{"formula": "BSe3W(0001)", "sg": "P-3m1, #164", "xc": "r2SCAN+rVV10", "surface energy σ [J/m^2]": 0.20}
{"formula": "intermetallic SrSn2Bi(10-11)", "sg": "R-3m, #166", "xc": "r2SCAN+rVV10", "surface energy σ [J/m^2]": 0.58}
{"formula": "intermetallic IrPt8Zn2Al(112)", "sg": "P4/mmm, #123", "xc": "DFT (r2SCAN)", "surface energy σ [J/m^2]": 1.78}
{"formula": "V3Ni2Si (vanadium nickel silicide)", "sg": "Fd-3m, #227", "case": "(111) slab", "xc": "DFT (r2SCAN)", "surface energy σ [J/m^2]": 2.53}